First-principles data

r2SCAN gives TaNbRu2 (I4/mmm, No. 139) a net magnetization of 0.00 μB per atom. r²SCAN+rVV10 gives BeSi2Sb2 (Cmc21, No. 36) a volume per atom of 23.3 Å³ per atom. r²SCAN+U predicts that V5O6 (R-3) has a D_calc of 5.16 g/cm^3 and a formation energy with respect to competing phases of 24 meV/atom. r2SCAN predicts that cryolite-type Na3CuF6 (P21/c, No. 14) (remark: the magnetic order is undecided) has a maximum local moment m_max of 1.22 Bohr magnetons, a magnetization of 0.20 T and a lowest energy among non-FM spin configurations, referenced to FM of 0.0 meV per magnetic atom. r2SCAN predicts that GeNb2O6 (Cc, No. 9) (treated as non-magnetic) has a volume per atom of 12.7 Å³ per atom. r2SCAN predicts that LiPd2Al (I4/mmm) has a net magnetization of 0.00 μB per atom. r²SCAN+rVV10 gives Bi8Te7 (C2/m, No. 12) a ΔH_f of -0.20 eV per atom. r2SCAN predicts that Cs3Au3Bi2 (P21/m, No. 11) has a net magnetization of 0.00 μB per atom.